{"compound": "AlBN₂", "space_group": "#156", "system": "under 2 GPa", "method": "HSE06", "calculated direct gap Eg,dir [eV]": 6.639}
{"compound": "CdZnSi2As4", "space_group": "I-4", "system": "-1% biaxial strain in the (100) plane", "method": "TPSS", "calculated direct gap Eg,dir [eV]": 1.053}
{"compound": "LaInAl2N4", "space_group": "I-4", "system": "on the lattice of YInAl2N4", "method": "r2SCAN", "calculated direct gap Eg,dir [eV]": 1.821}
{"compound": "cubic gallium nitride", "system": "[110]–[001] shear strain: +1.2%", "method": "LDA", "calculated direct gap Eg,dir [eV]": 1.694, "measured": "unstrained GaN (cubic, F-43m): band gap = 3.23 eV (300 K)"}
{"compound": "BiSbTe₅", "space_group": "#8", "system": "-3% [010] uniaxial strain", "method": "HSE06+D3(BJ)", "calculated direct gap Eg,dir [eV]": 1.067}
{"compound": "BaSr2Zn3O6", "space_group": "C2", "system": "at 3 GPa", "method": "optB88-vdW", "calculated direct gap Eg,dir [eV]": 2.429}
{"compound": "AuAlS₂", "space_group": "#15", "system": "+1.5% isotropic strain within the (001) plane", "method": "evGW0@PBEsol", "calculated direct gap Eg,dir [eV]": 1.889}
{"compound": "pyrite-type tin dioxide", "space_group": "#205", "system": "[110]–[001] shear strain: +0.75%", "method": "LDA", "calculated direct gap Eg,dir [eV]": 1.141, "measured": "SnO2 (P42/mnm): band gap = 3.6 eV (n-type)"}
{"compound": "indium oxide", "space_group": "#194", "system": "under 2 GPa", "method": "HSE06", "calculated direct gap Eg,dir [eV]": 2.756, "measured": "In2O3 (bixbyite, Ia-3) at ambient pressure: optical gap = 3.71 eV"}
{"compound": "beryllium telluride", "space_group": "#166", "method": "TASK", "calculated direct gap Eg,dir [eV]": 3.941, "measured": "BeTe (F-43m): smallest direct gap = 4.2 eV"}
{"compound": "tricalcium tungstate", "space_group": "#12", "system": "-3% [100] uniaxial strain", "method": "N12-SX", "calculated direct gap Eg,dir [eV]": 4.870}
{"compound": "MgVPO₂F₈", "space_group": "#8", "method": "HSE06+D3(BJ)", "calculated direct gap Eg,dir [eV]": 4.043}
{"compound": "Cs4AuCuAs2", "space_group": "C2/m", "method": "PBEsol", "calculated direct gap Eg,dir [eV]": 0.935}
{"compound": "Cs2SI4", "space_group": "I4/mmm", "method": "SCAN+rVV10", "calculated direct gap Eg,dir [eV]": 1.769}
{"compound": "silver dicyanamide", "space_group": "#62", "method": "r2SCAN", "calculated direct gap Eg,dir [eV]": 4.077}
{"compound": "Cs₃Ag₃P₂", "space_group": "#166", "method": "HSE06", "calculated direct gap Eg,dir [eV]": 2.125}
{"compound": "Cs₂LaLuS₄", "space_group": "#164", "method": "HSE06", "calculated direct gap Eg,dir [eV]": 3.533}
{"compound": "AgLiMgO₂", "space_group": "#12", "system": "in the KLiMgO₂ lattice", "method": "HSE06", "calculated direct gap Eg,dir [eV]": 1.450}
{"compound": "chalcopyrite cadmium tin arsenide", "method": "HISS", "calculated direct gap Eg,dir [eV]": 0.642, "measured": "band gap = 0.26 eV (chalcopyrite, 0 K)"}
{"compound": "Ag₂AsOF₅", "space_group": "#44", "method": "evGW0@r²SCAN", "calculated direct gap Eg,dir [eV]": 5.144}
{"compound": "Mg₅ZnO₆", "space_group": "#115", "system": "under 6 GPa", "method": "HSE06", "calculated direct gap Eg,dir [eV]": 4.065}
{"compound": "InGa2BP4", "space_group": "R3m", "method": "HSE03+SOC", "calculated direct gap Eg,dir [eV]": 0.648}
{"compound": "MgHg3S4", "space_group": "I-42m", "method": "revTPSS", "calculated direct gap Eg,dir [eV]": 0.548}
{"compound": "Cs₂SeN₂", "space_group": "#166", "method": "HSE06", "calculated direct gap Eg,dir [eV]": 2.336}